* Y₆P₅Te (C2/m, monoclinic): r2SCAN meta-GGA ratio of absorption cross-section to particle volume for a small sphere suspended in water at wavelengths of 400 to 700 nm 10 μm²/μm³, ratio of absorption cross-section to particle volume for a small sphere suspended in water at wavelengths of 700 to 1350 nm 4.3 μm²/μm³
* Y₄AgAl₁₂ (Im3̄m, cubic): r2SCAN meta-GGA ratio of absorption cross-section to particle volume for a small sphere suspended in water at wavelengths of 400 to 700 nm 11 μm²/μm³, ratio of absorption cross-section to particle volume for a small sphere suspended in water at wavelengths of 700 to 1350 nm 4.2 μm²/μm³
* PdPt₆Zn₂ (C2/m, monoclinic): r2SCAN meta-GGA ratio of absorption cross-section to particle volume for a small sphere suspended in water at wavelengths of 400 to 700 nm 17 μm²/μm³, ratio of absorption cross-section to particle volume for a small sphere suspended in water at wavelengths of 700 to 1350 nm 3.5 μm²/μm³
* IrTeSe₂ (P1, triclinic): r2SCAN meta-GGA ratio of absorption cross-section to particle volume for a small sphere suspended in water at wavelengths of 400 to 700 nm 9.9 μm²/μm³, ratio of absorption cross-section to particle volume for a small sphere suspended in water at wavelengths of 700 to 1350 nm 2.1 μm²/μm³
* Y₂Zn₅Ge (Cmcm, orthorhombic): r2SCAN meta-GGA ratio of absorption cross-section to particle volume for a small sphere suspended in water at wavelengths of 400 to 700 nm 14 μm²/μm³, ratio of absorption cross-section to particle volume for a small sphere suspended in water at wavelengths of 700 to 1350 nm 5.1 μm²/μm³
* YPt₂Ge₂ (C2/m, monoclinic): r2SCAN meta-GGA ratio of absorption cross-section to particle volume for a small sphere suspended in water at wavelengths of 400 to 700 nm 18 μm²/μm³, ratio of absorption cross-section to particle volume for a small sphere suspended in water at wavelengths of 700 to 1350 nm 5.8 μm²/μm³
* ZrPdZn₂ (Cmcm, orthorhombic): r2SCAN meta-GGA ratio of absorption cross-section to particle volume for a small sphere suspended in water at wavelengths of 400 to 700 nm 17 μm²/μm³, ratio of absorption cross-section to particle volume for a small sphere suspended in water at wavelengths of 700 to 1350 nm 5.7 μm²/μm³
* Sr₂Mg₆Zn₃ (P6̄2m, hexagonal): r2SCAN meta-GGA ratio of absorption cross-section to particle volume for a small sphere suspended in water at wavelengths of 400 to 700 nm 25 μm²/μm³, ratio of absorption cross-section to particle volume for a small sphere suspended in water at wavelengths of 700 to 1350 nm 2.3 μm²/μm³
* Ti₆Si₂S (P6̄2m, hexagonal): r2SCAN meta-GGA ratio of absorption cross-section to particle volume for a small sphere suspended in water at wavelengths of 400 to 700 nm 15 μm²/μm³, ratio of absorption cross-section to particle volume for a small sphere suspended in water at wavelengths of 700 to 1350 nm 3.6 μm²/μm³
* Mg₄AgIn₂ (Cmmm, orthorhombic): r2SCAN meta-GGA ratio of absorption cross-section to particle volume for a small sphere suspended in water at wavelengths of 400 to 700 nm 9.3 μm²/μm³, ratio of absorption cross-section to particle volume for a small sphere suspended in water at wavelengths of 700 to 1350 nm 3.5 μm²/μm³
* Ag2NiO3 (P-3m1): r²SCAN+U ratio of absorption cross-section to particle volume for a small sphere suspended in water at wavelengths of 400 to 700 nm 43 μm²/μm³, ratio of absorption cross-section to particle volume for a small sphere suspended in water at wavelengths of 700 to 1350 nm 8.0 μm²/μm³
* L12 Ni3Pt (Pm-3m): r2SCAN meta-GGA ratio of absorption cross-section to particle volume for a small sphere suspended in water at wavelengths of 400 to 700 nm 13 μm²/μm³, ratio of absorption cross-section to particle volume for a small sphere suspended in water at wavelengths of 700 to 1350 nm 3.4 μm²/μm³
* Ag₃BS₄ (Pmn2₁, orthorhombic): r2SCAN meta-GGA ratio of absorption cross-section to particle volume for a small sphere suspended in water at wavelengths of 400 to 700 nm 16 μm²/μm³, ratio of absorption cross-section to particle volume for a small sphere suspended in water at wavelengths of 700 to 1350 nm 22 μm²/μm³
* ZrTi3Ru4 (Pmmm): r2SCAN meta-GGA ratio of absorption cross-section to particle volume for a small sphere suspended in water at wavelengths of 400 to 700 nm 7.2 μm²/μm³, ratio of absorption cross-section to particle volume for a small sphere suspended in water at wavelengths of 700 to 1350 nm 3.3 μm²/μm³
* MgAg₂Zn₉ (R3̄m, rhombohedral): r2SCAN meta-GGA ratio of absorption cross-section to particle volume for a small sphere suspended in water at wavelengths of 400 to 700 nm 7.8 μm²/μm³, ratio of absorption cross-section to particle volume for a small sphere suspended in water at wavelengths of 700 to 1350 nm 2.3 μm²/μm³
* ZrNi₂Zn (P6₃/mmc, hexagonal): r2SCAN meta-GGA ratio of absorption cross-section to particle volume for a small sphere suspended in water at wavelengths of 400 to 700 nm 17 μm²/μm³, ratio of absorption cross-section to particle volume for a small sphere suspended in water at wavelengths of 700 to 1350 nm 5.7 μm²/μm³
* BaMgCuGe₂ (I4̄m2, tetragonal): r2SCAN meta-GGA ratio of absorption cross-section to particle volume for a small sphere suspended in water at wavelengths of 400 to 700 nm 15 μm²/μm³, ratio of absorption cross-section to particle volume for a small sphere suspended in water at wavelengths of 700 to 1350 nm 8.1 μm²/μm³
* ZrPTe (P4/nmm, tetragonal): r²SCAN+rVV10 ratio of absorption cross-section to particle volume for a small sphere suspended in water at wavelengths of 400 to 700 nm 8.6 μm²/μm³, ratio of absorption cross-section to particle volume for a small sphere suspended in water at wavelengths of 700 to 1350 nm 8.1 μm²/μm³
* CaAg2Al2 (P4/nmm): r2SCAN meta-GGA ratio of absorption cross-section to particle volume for a small sphere suspended in water at wavelengths of 400 to 700 nm 30 μm²/μm³, ratio of absorption cross-section to particle volume for a small sphere suspended in water at wavelengths of 700 to 1350 nm 3.9 μm²/μm³
* CaPd₂Zn₄ (P4₂/mnm, tetragonal): r2SCAN meta-GGA ratio of absorption cross-section to particle volume for a small sphere suspended in water at wavelengths of 400 to 700 nm 22 μm²/μm³, ratio of absorption cross-section to particle volume for a small sphere suspended in water at wavelengths of 700 to 1350 nm 5.9 μm²/μm³
* Pt₇CuBi₂Sb₂ (I4/mmm, tetragonal): r2SCAN meta-GGA ratio of absorption cross-section to particle volume for a small sphere suspended in water at wavelengths of 400 to 700 nm 16 μm²/μm³, ratio of absorption cross-section to particle volume for a small sphere suspended in water at wavelengths of 700 to 1350 nm 3.8 μm²/μm³
* MgCu₂Ag (Pmmn, orthorhombic): r2SCAN meta-GGA ratio of absorption cross-section to particle volume for a small sphere suspended in water at wavelengths of 400 to 700 nm 26 μm²/μm³, ratio of absorption cross-section to particle volume for a small sphere suspended in water at wavelengths of 700 to 1350 nm 1.4 μm²/μm³
* rock-salt ytterbium monophosphide: r2SCAN meta-GGA ratio of absorption cross-section to particle volume for a small sphere suspended in water at wavelengths of 400 to 700 nm 23 μm²/μm³, ratio of absorption cross-section to particle volume for a small sphere suspended in water at wavelengths of 700 to 1350 nm 15 μm²/μm³
* Ta₂WTe₆ (C2/m, monoclinic): r²SCAN+rVV10 ratio of absorption cross-section to particle volume for a small sphere suspended in water at wavelengths of 400 to 700 nm 9.2 μm²/μm³, ratio of absorption cross-section to particle volume for a small sphere suspended in water at wavelengths of 700 to 1350 nm 5.2 μm²/μm³